Calculated properties

Task: estimate the r²SCAN result for a carbon–carbon defect pair (C_O–C_O) in ordered Hf0.5Zr0.5O2 [Pc] (polar orthorhombic phase, Hf and Zr in alternate (001) planes, charge +4, at a 4-fold site of O, C1 symmetry, atom: one of the defect's two C, with 1 C, 2 Zr, 2 Hf and 4 O as neighbours) (remark: the structure may be metastable in r2SCAN).
Answer: Einstein frequency along the stiffest axis (all other atoms fixed) 1098 cm^-1, middle principal Einstein frequency of the atom with the rest of the lattice held fixed 754 cm^-1 and single-atom vibrational frequency in the softest direction with all other atoms frozen 469 cm^-1